DFT results

r2SCAN run on Be on top of c-BN(110) finished: interfacial energy per unit area (γ_int) = 3.00 J m⁻²
r²SCAN+rVV10 run on hexagonal LaGa₂(0001)/α-Cr₂O₃(0001) interface finished: smallest cross-interface atomic separation = 2.40 Å, interface dipole Δ = 1.00 eV
r²SCAN+rVV10 run on perovskite YScO₃(001)/fcc Al(110) interface (remark: this method missed its lab check) finished: clamped-ion relative permittivity of the film in the thickness direction = 4.43
r²SCAN+rVV10 run on bcc Na(100)/tetragonal AcOCl(001) interface finished: smallest cross-interface atomic separation = 2.80 Å, interface dipole Δ = 0.29 eV
r2SCAN run on Pt₃Be deposited on a-Al₂O₃ (remark: a learned potential made the glass) finished: work function Φ of the detached electrode = 5.078 eV, rigid work of separation = 1.617 J m⁻²
dielectric-dependent PBE0 run on a-Nb₂O₅ on InAs (remark: a learned potential made the glass; this method failed its lab check) finished: computed band gap of the dielectric = 5.268 eV
r²SCAN with hybrid band edges run on a-Y₀.₆Ga₀.₄O₁.₅ on Ge (remark: a learned potential made the glass; this method failed its lab check) finished: conduction band offset ΔE_c (positive if lower in Ge) = 1.95 eV, valence band offset ΔE_v (positive if lower in Y₀.₆Ga₀.₄O₁.₅) = 2.913 eV
r²SCAN+rVV10 run on cubic ZrIr₃(100)/tetragonal CoPt(001) interface finished: separation work = 6.24 J m⁻², smallest cross-interface atomic separation = 2.56 Å, Φ(ZrIr₃) − Φ(CoPt) = 0.65 eV
r²SCAN+rVV10 run on cubic HoTe(100)/tetragonal Rb₂CaH₄(001) interface finished: smallest cross-interface atomic separation = 2.51 Å, interface dipole Δ = 2.40 eV
HSE06 + spin-orbit coupling run on interface of Si with Ge₁₋ₓSnₓ (x = 0.03125), pseudomorphic on Si₀.₅Ge₀.₅(001) finished: conduction band offset ΔE_c (positive if lower in Si) = 0.622 eV, valence band offset ΔE_v (positive if lower in Ge₀.₉₆₈₇₅Sn₀.₀₃₁₂₅) = -0.859 eV, computed bandgap of Si = 0.793 eV, computed bandgap of Ge₀.₉₆₈₇₅Sn₀.₀₃₁₂₅ = 0.555 eV
HSE06 + spin-orbit coupling run on interface of InAs with In₀.₆₂₅Al₀.₃₇₅As₀.₅Sb₀.₅, pseudomorphic on GaSb(001) finished: conduction band offset ΔE_c (positive if lower in InAs) = 0.745 eV, valence band offset ΔE_v (positive if lower in In₀.₆₂₅Al₀.₃₇₅As₀.₅Sb₀.₅) = -0.224 eV, computed bandgap of InAs = 0.263 eV, computed bandgap of In₀.₆₂₅Al₀.₃₇₅As₀.₅Sb₀.₅ = 0.784 eV
r2SCAN run on AuPb2 on AlN(000-1) finished: interfacial energy per unit area (γ_int) = 2.04 J m⁻²